Calculated properties

Formula & Space group & Theory & Remark & Result \\
\hline
orthorhombic K$_5$VI$_8$ (potassium vanadium iodide) & Cmmm, no. 65 & r2SCAN+U+rVV10 & - & average QTAIM charge of K 0.83 e; average QTAIM charge of V 1.47 e; average QTAIM charge of I -0.70 e \\
monoclinic V$_3$O$_4$F$_2$ & P2$_1$, no. 4 & r2SCAN+U & - & shortest V–O distance 1.75 angstrom; shortest V–F distance 2.04 angstrom \\
orthorhombic C$_{12}$H$_{12}$NaO$_{12}$Y & C222$_1$, no. 20 & r2SCAN+rVV10 & - & in-plane electron effective mass 2.4 m_0; n-type DOS effective mass 3.1 m_0; effective DOS N$_c$ (T = 300 K) 1.4e+20 per cm³; energy of the next conduction band above the lowest one 0.52 eV; hole effective mass m$_h$* 3.1 m_0; in-plane hole effective mass 2.0 m_0 \\
CaY2Al2 & P4/mbm & r2SCAN & - & average QTAIM charge of Ca 1.13 e; average QTAIM charge of Y 1.31 e; average QTAIM charge of Al -1.88 e \\
Nb6GaAl & Pm-3 & r2SCAN & - & C$_{abs}$/V of a small sphere in water (400–700 nm) 11 μm²/μm³; C$_{abs}$/V of a small sphere in water (700–1350 nm) 4.6 μm²/μm³ \\
HfZr2AgN & P4/mmm & r2SCAN & - & ρλ product along the least favorable axis 15.9 ×10⁻¹⁶ Ω m² \\
SrSc2In3 & P4/mmm & r2SCAN & - & plasma energy 3.26 eV; RMS Fermi velocity 3.81 ×10⁵ m/s; ρλ 20.9 ×10⁻¹⁶ Ω m²; min. plasma freq. 2.05 eV; maximum plasma energy ħω_p 3.71 eV; figure of merit ρλ along the optimal transport axis 16.4 ×10⁻¹⁶ Ω m² \\
rhombohedral Li$_2$TiV$_3$O$_8$ (lithium titanium vanadium oxide) & R$\bar{3}$m, no. 166 & r2SCAN+U & - & Ti-3d N(E$_F$) per eV per Ti atom 0.025; V-3d N(E$_F$) per eV per V atom 0.30; O-2p N(E$_F$) per eV per O atom 0.037 \\
rhombohedral PdRh$_3$Te$_6$ (palladium rhodium telluride) & R3, no. 146 & r2SCAN & - & palladium 4d occupation number per atom 9.2; centre of gravity of the occupied Pd 4d states with respect to the Fermi energy -3.73 eV; rhodium 4d occupation number per atom 8.4; centre of gravity of the occupied Rh 4d states with respect to the Fermi energy -2.86 eV; tellurium 5s occupation number per atom 1.8; centre of gravity of the occupied Te 5s states with respect to the Fermi energy -11.93 eV \\
hexagonal Hf-Rh-Sn compound HfRhSn & P$\bar{6}$2c, no. 190 & r2SCAN & - & elastic stiffness C11 264 GPa; elastic stiffness C12 129 GPa; elastic stiffness C13 119 GPa; elastic stiffness C33 206 GPa; elastic stiffness C44 88.2 GPa \\
tetragonal Ba-Pt-Au-Sn compound Ba$_2$Pt$_4$AuSn$_3$ & P$\bar{4}$m2, no. 115 & r2SCAN & - & reflectivity (450 nm) 46 %; reflectivity (550 nm) 54 %; reflectivity (633 nm) 57 %; reflectivity (650 nm) 57 % \\
O3-NaVS2 & R-3m & r2SCAN & - & site-resolved magnetic moment (V) 1.79 μ_B; site-resolved magnetic moment (S) -0.05 μ_B \\
monoclinic RbCO$_2$F & P2$_1$/m, no. 11 & r2SCAN & - & average Bader volume of Rb 26.4 Å^3; average Bader volume of C 3.7 Å^3; average Bader volume of O 19.0 Å^3; average Bader volume of F 16.9 Å^3 \\
tetragonal Ca-Ag-In compound CaAg$_8$In$_4$ & I4/mmm, no. 139 & r2SCAN & - & calculated electronic band gap 0.00 eV \\
hexagonal Au-Zn-Al compound Au$_6$ZnAl & P$\bar{6}$m2, no. 187 & r2SCAN & - & ⟨ε$_2$^inter⟩ (800–2500 nm) 33 \\
tetragonal LaRuGe$_3$ (lanthanum ruthenium germanide) & I4mm, no. 107 & r2SCAN & - & average Bader volume of La 21.7 Å^3; average Bader volume of Ru 20.2 Å^3; average Bader volume of Ge 19.3 Å^3 \\
triclinic ZnS$_2$O$_6$·6H$_2$O & P$\bar{1}$, no. 2 & r2SCAN+rVV10 & - & m$_h$* (4° from a) 4.8 m_0; hole effective mass at 12° from the b axis 9.6 m_0; hole effective mass at 10 degrees from the direction perpendicular to the ab plane 43 m_0 \\
triclinic Cu$_3$Co$_3$Te$_2$O$_{16}$ & P1, no. 1 & r2SCAN+U & One compound that might be among its lowest competing phases, Cu5Co19O32 (structure by analogy, space group R3m, with 56 atoms in its primitive cell), went uncalculated, so the energy above the hull may be too low & formation energy relative to the convex hull 115 meV per atom \\
rhombohedral Co-Pt-Sn compound Co$_2$PtSn$_4$ & R$\bar{3}$m, no. 166 & r2SCAN & - & shear modulus G 52.7 GPa; Young's modulus 135 GPa; Poisson's ratio 0.28; ρ$_{calc}$ 9.91 g/cc; bulk modulus under hydrostatic loading 104 GPa; elastic anisotropy index Aᵁ 0.66 \\
Ba3Pd2Pt7 & R-3m & r2SCAN & - & average QTAIM charge of Ba 1.28 e; average QTAIM charge of Pd -0.12 e; average QTAIM charge of Pt -0.52 e \\
rhombohedral KLi$_3$B$_4$O$_8$ & R$\bar{3}$, no. 148 & r2SCAN shifted to the HSE06 gap & - & refractive index n (λ → ∞) 1.55; high-frequency dielectric constant 2.41; index of refraction n for 589 nm light 1.56; long-wavelength birefringence 0.002; 589 nm birefringence 0.002; Abbe coefficient 85 \\
LiHgPO4 & I-4, no. 82 & r2SCAN & - & calculated electronic band gap 2.51 eV \\
orthorhombic Y$_2$NiAs (yttrium nickel arsenide) & Amm2, no. 38 & r2SCAN & metallic, and in good metals electrons carry most of the heat & B/G 1.69; longitudinal speed of sound 5.18 km/s; transverse elastic wave velocity v$_t$ 2.98 km/s; average sound velocity 3.31 km/s; Debye temperature θ$_D$ 355 K; glass limit of κ$_{lat}$ 0.81 W/mK \\
LiAgMnCl4 & Imma & r2SCAN+U & - & calculated direct band gap 3.67 eV \\